Computed values

Calculations on Mo((CH3)3CN)2(N(CH3)2)2 adsorbed on Mo(110) with rev-vdW-DF2 yield an adsorption zero-point energy difference, adsorbed minus free state of -0.04 eV, a Bader charge on the adsorbate (net) of -1.57 e, a work function shift on adsorption at 1 adsorbate per 1.75 nm² of -1.29 eV and a maximum harmonic vibrational wavenumber of the adsorbate of 3067 cm-1.